DFT results

Compound	Theory	Shortest bond from adsorbate C to surface Ta [Å]	Shortest bond from adsorbate N to surface Ta [Å]	C-H bond length within the adsorbate [Å]	Longest C-N bond length within the adsorbate [Å]
CH2NCH adsorbed on (10-11)-oriented ε-TaN terminated by nitrogen atoms	rev-vdW-DF2	2.15	2.16	1.10	1.45